Simulation summary

The reaction Al-O + HBr → Al-Br + H-O of one molecule with one Al-O bond in Al$_{3}$O$_{3}$N glass (at one 1.76 Å bond picked as typical, with the attacked Al bonded to 2 O and 2 N, and the leaving O to 3 Al at angles of 93° and 137° to the bond, in the product) was studied in r2SCAN+rVV10 (remark: a learned potential made the glass; other bonds change too; the attacked bond doesn't fully break), where its net Bader charge of the aluminum atom under attack equals 2.44 e, its Bader charge on the leaving O atom equals -1.54 e, its Bader charge q of the Br from the incoming molecule equals -0.83 e and its QTAIM charge of the transferred H atom equals 0.64 e.
Within r2SCAN+rVV10, the reaction Al-O + HF → Al-F + H-O of one molecule with one Al-O bond in MgAl$_{2}$O$_{4}$ glass (at one 1.84 Å bond picked for a low transition state, with the attacked Al bonded to 5 O, and the leaving O to 2 Al and 1 Mg at angles of 94° and 141° to the bond, with the molecule beside it, before it reacts) (remark: a learned potential made the glass) is found to have a net Bader charge of the aluminum atom under attack of 2.49 e, a Bader charge on the leaving O atom of -1.64 e, a Bader charge q of the F from the incoming molecule of -0.82 e and a QTAIM charge of the transferred H atom of 0.74 e.
The reaction Al-O + HBr → Al-Br + H-O of one molecule with one Al-O bond in Al$_{2}$SiO$_{5}$ glass (at one 1.81 Å bond picked as typical, with the attacked Al bonded to 4 O, and the leaving O to 3 Al at angles of 110° and 115° to the bond, at the transition state) was studied in r2SCAN+rVV10 (remark: a learned potential made the glass; other bonds change too; the attacked bond doesn't fully break), where its net Bader charge of the aluminum atom under attack equals 2.49 e, its Bader charge on the leaving O atom equals -1.55 e, its Bader charge q of the Br from the incoming molecule equals -0.48 e and its QTAIM charge of the transferred H atom equals 0.36 e.